Calculated properties

bare Mo(110), B atom (in B2H5; bonded to 3 H and B, and to 3 Mo of the surface) of reacted B2H6 (split into B2H5 (on Mo) and H (on Mo)), coverage 0.89 per nm² by r²SCAN+rVV10 (remark: other products may be lower) -> shortest bond length B-H 1.28 Å, longest bond length B-H 1.30 Å, bond length B-B 1.82 Å, shortest bond length B-Mo (to the surface) 2.34 Å, longest bond length B-Mo (to the surface) 2.44 Å, height above the adsorbate-free surface's top heavy atom 1.7 Å
(101) surface of α-cristobalite SiO2 with a single-silanol density of 4.9 nm⁻², Cl atom (in Cl2H2NSi; bonded to Si; one of 2 alike) of the adsorbed product of the step O-SiCl3* + NH3 → O-SiCl2(NH2)* + HCl (earlier: SiCl4 binds at O-H and loses Cl as HCl), coverage 0.61 per nm² by PBEsol ΔSCF on r²SCAN+rVV10 geometries (remark: its lab check passed, but had no case like this; the product may have lower forms) -> core-level Cl 2p3/2 binding energy (from the vacuum level of the adsorbate-free surface, calibrated to one measured line) 205.80 eV
orthorhombic HfO2 (space group Pca21), W in an interstitial position by DFT (r2SCAN) -> distance from the W atom to its nearest neighbour, O (charge 0) 2.10 Å
amorphous InGaZnO4 of low density (4.75 g/cm³), O atom (bonded to 2 In, 1 Ga and 1 Zn; 2.44 Å from the defect) at an O vacancy (charge 0; the missing O was bonded to 3 In; nearest metals In at 1.9 Å, In at 2.1 Å, In at 2.4 Å, Ga at 3.3 Å and Ga at 3.6 Å) by DFT (r2SCAN) (remark: such values missed their lab check; a learned potential made the glass) -> quadrupole coupling C_Q of ¹⁷O 2.19 MHz, field-gradient asymmetry η 0.38
amorphous ZrO2, reaction Zr-O + NH3 → Zr-NH2 + H-O of one molecule with one Zr-O bond, at one 2.02 Å bond picked for a low transition state, with the attacked Zr bonded to 6 O, and the leaving O to 3 Zr at angles of 130° and 132° to the bond by r²SCAN+rVV10 (remark: a learned potential made the glass; other bonds change too; the attacked bond doesn't fully break) -> zero-point correction to the transition-state energy (relative to the free gas and the empty glass) 0.00 eV, zero-point correction to the reaction energy (from the free gas and the empty glass) 0.11 eV
isolated neutral Be–Sb atom pair, lowest electronic state found, spin-unrestricted by scalar-relativistic r²SCAN -> expectation value of S² (0.125 Å apart) 0.75, expectation value of S² (0.15 Å apart) 0.75, expectation value of S² (0.2 Å apart) 0.75, expectation value of S² (0.25 Å apart) 0.75, expectation value of S² (0.3 Å apart) 0.75, expectation value of S² (0.35 Å apart) 0.75
gaseous TaCl3(OtBu), name: (tert-butoxo)trichlorotantalum by B2GP-PLYP-D3(BJ)//ωB97X-D3(BJ) (remark: not checked against measurements) -> vertical ionization energy 6.85 eV, adiabatic ionization energy 6.02 eV, vertical electron affinity 0.63 eV, adiabatic electron affinity 1.42 eV, anion vertical detachment energy 2.19 eV
porous organosilicate glass (SiCOH) with a CH3:Si ratio of 2:3 (Si27C18O45H54 model), reaction Si-O + NH3 → Si-NH2 + H-O of one molecule with one Si-O bond, at one 1.62 Å bond picked as typical, with the attacked Si bonded to 3 O and 1 C, and the leaving O to 2 Si at an angle of 152° to the bond by PBE0-D3(BJ) on r²SCAN+rVV10 geometries (remark: barely checked against measurements; the glass is a bond-switching model; probably about 0.2 eV too low, to judge by coupled cluster on molecules) -> transition-state energy (relative to the free gas and the empty glass) 1.60 eV, activation barrier (from the molecule's lowest state beside the bond) 1.98 eV
an O vacancy near the interface of SiO2 on Si0.5Ge0.5(001) strained to Si, 4.5 Å into the amorphous SiO2 from interface 2, at a site bonded to 2 Si, Fermi level at the VBM of Si0.5Ge0.5, against O2 molecules by hybrid DFT (HSE06) (remark: one site in one model; not converged with the cell's size; not checked against measurements) -> formation energy (charge +2) 8.54 eV
gas-phase reaction Sn(OMe)4 + HF → SnF(OMe)3 + MeOH by ωB97M-V//PBE0-D3(BJ) (remark: not checked against measurements) -> reaction enthalpy at 298 K -33.8 kJ/mol, Gibbs energy of reaction at 298 K and 1 bar -41 kJ/mol, Gibbs energy of reaction at 500 K and 1 bar -48 kJ/mol, Gibbs energy of reaction at 700 K and 1 bar -54 kJ/mol
PF2* → PF* + F* on the Si-terminated CoSi2(111) surface by optB88-vdW//rev-vdW-DF2 (remark: not checked against measurements) -> reaction energy (each species adsorbed separately) -0.69 eV
the aqueous cleavage of the Hf-O bond of Hf(OH)3-OHf(OH)3 (a cluster model of HfO2) by NH2OH (by its O), 3 further explicit waters, etchant at 1 mol/L, a path on which the metal first binds the new group by r²SCAN-D4/SMD//B3LYP-D4 (remark: this method missed its lab check; includes the metal's uptake of water; the metal may hold too few waters; forms with a further bridge, which can be much lower, were left out) -> Gibbs energy of the product complex relative to the separated reactants (25 °C) -67.4 kJ/mol
orthorhombic ScIrGe (space group Pnma), r2SCAN structure, axes b < a < c by LAK -> mean Fermi velocity 3.04 ×10⁵ m/s
Co(CH2CHCH2)(CO)(ads) on CoSi(100) with Co/Si termination by rev-vdW-DF2 -> net Bader charge on the adsorbate -1.07 e, work function change on adsorption (one adsorbate per 1.17 nm²) -0.05 eV, highest harmonic wavenumber of the adsorbate 3095 cm-1
Pt_Se defect in a free-standing 2H-MoSe2 monolayer by rev-vdW-DF2 (remark: a lower bound, as the guest's own compounds aren't counted; not checked against measurements) -> formation energy when neutral (Mo-rich, with Pt from fcc Pt) 1.80 eV, formation energy when neutral (Se-rich, with Pt from fcc Pt) 2.72 eV
vacancy-compensated Ca-doped Pca2₁ Hf0.5Zr0.5O2, Ca on 3.12% of cation sites and vacancies on 1.56% of O sites, clamped to the polar phase's (001) plane at +1% biaxial strain, in its own lowest orientation, one quasi-random Zr16Hf15CaO63 cell by r²SCAN+rVV10 -> volume per cation site 33.94 Å³, mean in-plane stress (positive if tensile) 2.3 GPa
surface reaction CH3OH* + Cl* ⟶ CH3O* + HCl* on the Rh(211) slab by r²SCAN+rVV10//rev-vdW-DF2 (remark: the same calculation in rev-vdW-DF2 missed its lab check; freeing the products takes more than this barrier; only an estimate, as no saddle converged; the slab's lower magnetic state isn't used; a reactant or product has no intact minimum) -> activation barrier from the separately adsorbed reactants 1.39 eV
zinc-blende BP (space group F-43m), Sb replacing B, charge +2, no free-carrier scattering, 1e20 defects/cm³ by r²SCAN + T-matrix and Boltzmann transport (remark: this method missed its lab check on dopants that give free carriers) -> reduction of the lattice thermal conductivity at 300 K 71 %, added thermal resistivity at 300 K 5.2 m K/kW
CH3N(CH2)CH3(ads) on Pt(111) by optB88-vdW//rev-vdW-DF2 (remark: the same calculation in rev-vdW-DF2 missed its lab check) -> formation energy (against CH4(g), NH3(g) and H2(g)) 1.47 eV
Al0.83Sc0.17N with 33.3% cation-site Ga doping in the layered-hexagonal (h-BN-type) phase, layers held planar, stress-free, one quasi-random Al24Ga16Sc8N48 cell by DFT (r2SCAN) (remark: not checked against measurements) -> energy relative to the wurtzite phase 260.0 meV per formula unit
single Ti atom on unsupported pristine trigonal-prismatic (1H) monolayer WSe2 at 6% equibiaxial tensile strain by HSE06+rVV10 on r²SCAN+rVV10 geometries (remark: not checked against measurements; may not be converged; the highest hop lies on one face, not in the crossing; assumes that the spin changes freely) -> barrier to pass through the sheet from its deepest site 3.32 eV
cubic Al (space group Fm-3m), cleavage along a (111) plane doped with Ca at Al sites, 3.63 Ca per nm² or 1 per 4 primitive cells of the plane, neutral cell, cut between atomic planes 2.30 Å apart by r²SCAN+rVV10 on r²SCAN geometries (remark: not checked against measurements) -> relaxed work of separation (both faces together) 1.467 J/m²
cleavage of the Si–N bond by aqueous OH⁻ in the Si(OH)3-NHSi(CH3)3 cluster model of SiCN, 3 further explicit waters, etchant at 1 mol/L, associative path by ωB97M-V/SMD//B3LYP-D4 (remark: this method missed its lab check) -> electronic energy of the reactant complex relative to the separated reactants -84.7 kJ/mol, electronic energy of the first transition state relative to the separated reactants (Si-O forms) -31.2 kJ/mol, electronic energy of the first intermediate relative to the separated reactants (adduct) -67.4 kJ/mol, electronic energy of the second transition state relative to the separated reactants (H transfer) -29.6 kJ/mol, electronic energy of the second intermediate relative to the separated reactants (adduct) -56.6 kJ/mol, electronic energy of the third transition state relative to the separated reactants (Si-N breaks and H transfer) -45.7 kJ/mol
amorphous Ga2O3, Ga atom (bonded to 4 O; to 5 O without the defect; 2.38 Å from the defect) at an O vacancy holding two H (charge +2; as one H on metal and a hydroxyl; the missing O was bonded to 3 Ga; nearest metals Ga at 1.8 Å, Ga at 1.9 Å, Ga at 2.4 Å, Ga at 3.1 Å and Ga at 3.5 Å) by DFT (r2SCAN) (remark: such values missed their lab check; a learned potential made the glass) -> quadrupole coupling C_Q of ⁷¹Ga 53.9 MHz, field-gradient asymmetry η 0.23
isolated neutral Co–Cu atom pair, lowest electronic state found, head-on collision, by centre-of-mass energy by scalar-relativistic CCSD(T) (remark: not checked against measurements) -> distance of closest approach (at 1 eV) 1.741 Å, distance of closest approach (at 3 eV) 1.625 Å, distance of closest approach (at 30 eV) 1.198 Å, distance of closest approach (at 1000 eV) 0.527 Å, distance of closest approach (at 3000 eV) 0.3772 Å
reaction [Ni(H2O)6]²⁺ + C7H5N2⁻ ⇌ [Ni(C7H5N2)(H2O)5]⁺ + H2O in aqueous solution, ligand, in any protonation state: benzimidazole by r²SCAN-D4/SMD//B3LYP-D4 with 12 explicit outer waters (remark: the same calculation in ωB97M-V/SMD missed its lab check; the method's mean absolute error on like measurements is 1.9 log units) -> log10 of the binding constant at 25 °C 9.1
SiHCH3* → SiCH3* + H* on the Si-terminated NbSi2(10-12) surface by RPBE//rev-vdW-DF2 -> activation barrier from the adsorbed reactant 0.03 eV
La on Al's site in a stack of amorphous Al2O3 between TiN(001) electrodes, 3.0 Å from the electrode's outer plane at interface 1, at a site bonded to 4 O, 8.6×10¹³ per cm² by DFT (r2SCAN) (remark: one site in one model; includes a wider rearrangement of the stack; not checked against measurements) -> formation energy at the electrode's Fermi level (against double hcp La and fcc Al) -0.60 eV
a-In–Ga–Zn–O with cation ratio In:Ga:Zn = 4:2:3, O atom (bonded to 1 In, 1 Ga and 2 Zn at 1.85 to 2.29 Å), defect-free, quenched sample 4 by LAK on r²SCAN geometries (remark: such values missed their lab check; a learned potential made the glass; the sign means little, as η is near 1) -> quadrupole coupling C_Q of ¹⁷O 1.98 MHz
gaseous Rh(SiH3), name: (silyl)rhodium by B2GP-PLYP-D3(BJ)//ωB97X-D3(BJ) (remark: the singlet is spin-contaminated, so the true gap may differ much) -> electronic energy of the singlet relative to the triplet 0.27 eV
orthorhombic TiSi2 (space group Fddd), B in an interstitial position, with a the shortest axis and c the longest by RPBE (remark: not checked against measurements) -> formation energy relative to that of B's most stable site (extreme Ti-rich limit, where a native defect costs no energy) 0.00 eV, formation energy relative to that of B's most stable site (extreme Si-rich limit, where a native defect costs no energy) 0.00 eV, formation energy relative to that of B's most stable site (chemical potentials midway between their two extremes) 0.00 eV
amorphous Si3N4 surface with 4.3 NH2 nm⁻² and 4.3 NH nm⁻², PH3 adsorbed, 1.16 nm² cell by r²SCAN+rVV10 (remark: not checked against measurements; one patch of a glass that a learned potential made; the slab has a lower form) -> molecular adsorption energy (negative if bound) -0.34 eV